Calculated properties

Formula & Space group & Functional & Formation energy [eV/atom] \\
\hline
Sr3ZrTi2O9 & Cmmm & LDA & -3.6 \\